First-principles data

AgZnBi (space group C2/m) by TM → electronic DOS in a window of about ±0.2 eV centered on the Fermi energy 0.267 states/eV per atom
rhombohedral LaNiO3, uniaxially strained by +2.4% along [1-100], zero transverse strain by r2SCAN → electronic DOS in a window of about ±0.2 eV centered on the Fermi energy 0.312 states/eV per atom, E(ε) − E(0) 5.308 meV atom⁻¹, uniaxial stress (+ tensile, − compressive) 6.396 GPa
hexagonal Zr3IrCoNiAl3 (space group P-6), (0001)-plane biaxial strain: +3.6% by LDA → electronic DOS in a window of about ±0.2 eV centered on the Fermi energy 0.525 states/eV per atom
monoclinic V2ReS6 (space group Cm), uniaxial strain ε = -1.5% along [010] by r2SCAN+rVV10 → electronic DOS in a window of about ±0.2 eV centered on the Fermi energy 0.410 states/eV per atom, E(ε) − E(0) 2.558 meV atom⁻¹, uniaxial stress (+ tensile, − compressive) -3.195 GPa